DFT results

- Tl2HgGeO4 in I-42m: HSE calculated E_gap 1.70 eV
- Cr3P2SiTa3 in P-62m, #189: r²SCAN bulk elastic modulus 254 GPa
- TbAuSn in P63mc: r²SCAN density 11.15 g cm⁻³, decomposition energy ΔE_d (compound minus competing phases) 52 meV/atom, density of states at the Fermi level 0.12 per eV per atom
- O8P2Yb3 in R-3m, #166: r2SCANh volume per atom 11.6 Å³ per atom
- bismuth copper oxytelluride (BiCuOTe) in P4/nmm, #129: HSE calculated E_gap 0.53 eV; vs lab value: band gap = 0.4 eV (approximate value)
- orthorhombic Sb2Se3 in Pnma: r2SCAN+rVV10 energy cost of selenium loss to the elemental solid 0.48 eV per Se atom, mass of selenium liberated in step 1 relative to initial sample mass 49.3 %
- CaGe2F6 in P42/m: GGA-PBE density 2.13 g cm⁻³, energy of cohesion 4.53 eV atom⁻¹
- CdI2-type vanadium(II) chloride: HSE calculated E_gap 4.33 eV
- Be2N2Sr in I4/mcm, #140: r²SCAN density 3.75 g cm⁻³, decomposition energy ΔE_d (compound minus competing phases) -122 meV/atom, energy of cohesion 5.02 eV atom⁻¹
- Ba3Er2O6 in C2/m, #12: HSE (remark: 4f levels left out) calculated E_g^dir 4.03 eV
- FeMn2Ni in P4/mmm, #123: r²SCAN enthalpy of formation -0.06 eV atom⁻¹
- Er3Mg2 in I4/mmm, no spin: GGA-PBE density 6.63 g cm⁻³, density of states at the Fermi level 1.34 per eV per atom
- Cl3CrNa in C2221, #20: r2SCAN+U magnetic moment per atom 0.00 μB per atom
- BBeTa in Pnma, #62: r²SCAN density 10.98 g cm⁻³, decomposition energy ΔE_d (compound minus competing phases) 178 meV/atom, energy of cohesion 6.53 eV atom⁻¹, density of states at the Fermi level 0.09 per eV per atom
- Ge5Sb2Te5 in Pm, #6: r2SCAN+D4 magnetic moment per atom 0.00 μB per atom
- O4TcZn2 in Imm2, #44: r²SCAN maximum on-site magnetic moment 1.30 μ_B, magnetic polarization J 0.00 T, lowest energy among non-FM spin configurations, referenced to FM -125 meV per magnetic atom
- GdMg9 in R-3m, #166: GGA-PBE calculated E_gap 0.00 eV
- LiNbO3-type lead nickelate: GGA-PBE elastic shear modulus 50 GPa, tensile modulus 132 GPa
- Cs2H6InNa in Fm-3m, #225: HSE calculated E_gap 2.21 eV
- K4O3Pb in P-1, #2: DD-RSH-CAM with spin-orbit coupling calculated difference between the lowest direct and fundamental band gaps (E_dir − E_g) in DD-RSH-CAM 0.07 eV
- BeCa2Rh3 in P63/mmc, #194: r²SCAN magnetic moment per atom 0.00 μB per atom
- BaO3Re in Pm-3m, #221: r²SCAN volume per atom 13.2 Å³ per atom
- manganese(III) hydroxide (Mn(OH)3) in Cc, #9: r2SCAN+rVV10 enthalpy of formation -1.42 eV atom⁻¹; vs lab value: Mn(OH)3 (phase not stated): formation enthalpy = -212 kcal/mol (298 K, precipitated)
- BaC2N2 in R-3m, #166: r²SCAN density 2.99 g cm⁻³, decomposition energy ΔE_d (compound minus competing phases) 314 meV/atom, energy of cohesion 5.81 eV atom⁻¹
- CsAgHgTe2 in Cmme: r2SCAN+rVV10 volume per atom 36.0 Å³ per atom
- AgLi2O2 in C2/m, #12: r²SCAN calculated E_g^dir 0.96 eV
- CdMg2MoO6 in R3, #146: r²SCAN volume per atom 11.3 Å³ per atom
- KMnScF6 in P4/nmm: r2SCAN+U (remark: the magnetic order is undecided) maximum on-site magnetic moment 4.21 μ_B, magnetic polarization J 0.42 T, lowest energy among non-FM spin configurations, referenced to FM 0.0 meV per magnetic atom
- B7Ir8La2 in P1, #1: GGA-PBE magnetic moment per atom 0.00 μB per atom
- CuGa3Hf3Ni2 in P-62m, #189: r²SCAN density 11.10 g cm⁻³, decomposition energy ΔE_d (compound minus competing phases) 22 meV/atom, energy of cohesion 5.11 eV atom⁻¹, density of states at the Fermi level 0.29 per eV per atom
- F6MnPdRb2 in Fm-3m, #225: r2SCAN+U magnetic moment per atom 0.30 μB per atom
- Mn3NPt in P4/mmm, #123: r²SCAN density 9.56 g cm⁻³, decomposition energy ΔE_d (compound minus competing phases) 107 meV/atom, energy of cohesion 4.58 eV atom⁻¹, density of states at the Fermi level 0.29 per eV per atom